CuSnSb in Pmn21 / r2SCAN / average volume per atom: 22.7 Å^3/atom
Co₄CuAgAl₂ in Cmmm, No. 65, (001) plane strained biaxially by +3% / PBEsol (remark: without LO-TO splitting) / top zone-centre optical mode: 352 1/cm
Ge2As2Te5 in P-3m1, -2.25% uniaxial strain along [11-20] / vdW-DF-cx / strain energy Es: 3.238 meV atom⁻¹ / uniaxial stress (+ tensile, − compressive): -1.712 GPa
CdAlB₄ in P6/mmm, No. 191 / PBEsol / softest optical mode frequency at q = 0 (negative if unstable): -41.39 1/cm
NaLaSe2 in R-3m / PBEsol+D3(BJ) / average volume per atom: 26.2 Å^3/atom
BeZn₂ in I4/mmm, No. 139 / PBEsol / near-Fermi-level density of states (DOS, window half-width ≈ 0.2 eV): 0.245 states/eV per atom / elastic stiffness constant C11: 141.6 GPa / elastic stiffness constant C12: 98.86 GPa / elastic stiffness constant C13: 70.18 GPa / elastic stiffness constant C33: 144.5 GPa / elastic stiffness constant C44: -5.81 GPa
AgGaGeSe4 in I-4, -1.2% uniaxial strain along [100] / PBEsol / average volume per atom: 24.3 Å^3/atom
Sc4Ti2MgZnN2 in I4/mmm / PET-OMat-S (machine-learned potential) / K0: 107 GPa
GaSbO₄ in P2/c, No. 13 / PBEsol / CBM effective mass: 0.20 m_0
ordered Si₀.₅Ge₀.₅S in Cm, No. 8 / HSE06+D3(BJ) / calculated Eg: 0.64 eV
YLuNb₂O₈ in C2, No. 5 / r2SCAN / harmonic average of the effective mass of holes over crystal directions: 1.823 m_0 / max. Γ phonon freq. (computed cell): 811.5 1/cm / excess enthalpy over a mechanical mixture of C2/c YNbO₄ and C2/c LuNbO₄: 1.250 meV atom⁻¹
W5Pt in Cmmm / HSE06 / softest optical mode frequency at q = 0 (negative if unstable): -51.60 1/cm
ordered ZnSe₀.₂₅Te₀.₇₅ in R3m, No. 160 / r2SCAN / softest optical mode frequency at q = 0 (negative if unstable): 36.20 1/cm
ordered AlAs₀.₂Sb₀.₈ in R3m, No. 160, (0001) plane strained biaxially by -1.6% / PET-MAD-S 1.6 (machine-learned potential) / average volume per atom: 27.5 Å^3/atom
LaCdAsO in P4/nmm, No. 129 / PBEsol / CBM effective mass: 0.24 m_0
Be₂Ge₂P₃Bi in C2, No. 5 / PBEsol (remark: doubtful: the gap is so narrow that the bands may be crossed or inverted) / calculated lowest direct bandgap: 0.506 eV
Li2InAlSe2S2 in C2 / PBEsol (remark: without LO-TO splitting) / top zone-centre optical mode: 440 1/cm
Mg₂CdZnO₄ in P4̄m2, No. 115 / r2SCAN / CBM effective mass: 0.29 m_0
Hg₄Mg₃Se₂Te₅ in R3m, No. 160 / HSE06 / calculated Eg: 0.30 eV
In₂Ga₂AlAs₅ in I4̄m2, No. 119, (001) plane strained biaxially by -0.8% / HSE06 / perpendicular strain ε⊥ along the (001) normal: 0.755 %
CsNaLi₂Se₂ in P4mm, No. 99 / PBEsol / directionally averaged long-wavelength refractive index: 2.082
Ca2La4CoNi3 in Cm, +1% biaxial strain in the (001) plane / PBEsol / near-Fermi-level density of states (DOS, window half-width ≈ 0.2 eV): 0.838 states/eV per atom / strain energy Es: 1.285 meV atom⁻¹ / mean in-plane normal stress in the tension-positive convention: 0.755 GPa
InPSSe₃ in P1, No. 1 / PBEsol / K0: 21 GPa
BaSrHf₂O₆ in R3, No. 146, under an applied pressure of 2.5 GPa / r2SCAN (remark: without LO-TO splitting) / top zone-centre optical mode: 688 1/cm
HfNb₂N in P4/nmm, No. 129 / PET-MAD-S 1.6 (machine-learned potential) (remark: without LO-TO splitting) / top zone-centre optical mode: 548 1/cm
BaNiZnBr6 in P312 / LDA / net magnetic moment μ: 0.22 Bohr magnetons per atom
RbLiHgF6 in P312 / LDA / ΔHf: -2.06 eV per atom
Li₆Br₂ICl₃ in P1, No. 1 / r2SCAN (remark: doubtful) / harmonic average of the effective mass of holes over crystal directions: 2.045 m_0
TiRhSn in P6₃/mmc, No. 194 / OFR2 / ΔHf: -0.60 eV per atom
Sc2S2Te in Immm, +4.5% biaxial strain in the (100) plane, other dimensions held / HSE06 / calculated Eg: 1.63 eV
Zr2AgAuZn2 in P-6m2, at 7.5 GPa / PET-MAD-S 1.6 (machine-learned potential) / softest optical mode frequency at q = 0 (negative if unstable): 80.86 1/cm
MgZr3C in Pm-3m / LDA / ν_VRH: 0.232 / polycrystalline longitudinal elastic wave velocity vl: 6.686 km/s / polycrystalline transverse sound velocity: 3.952 km/s / Debye temperature ΘD from the average sound velocity: 493.1 K